Calculated properties

SbCrO3 (space group No. 155) was studied in PBE (remark: doubtful: the gap is so narrow that the bands may be inverted), where its hole conductivity effective mass (directional harmonic mean) equals 0.538 m0.

A two-dimensional crystal of ordered In0.5Ga0.5S (space group No. 160) (4 layers) was studied in LDA, where its hole conductivity effective mass (directional harmonic mean) equals 3.099 m0.

Cs9K3In2As6 (space group No. 6) was studied in r²SCAN+D3(BJ)-ATM (remark: doubtful), where its hole conductivity effective mass (directional harmonic mean) equals 1.773 m0.

Ag4Zn2Si2S5O3 (space group No. 1) was studied in r2SCAN, where its hole conductivity effective mass (directional harmonic mean) equals 1.274 m0 and its enthalpy of mixing ΔH_mix from the Pc end members Ag2ZnSiO4 and Ag2ZnSiS4 equals 9.356 meV per atom.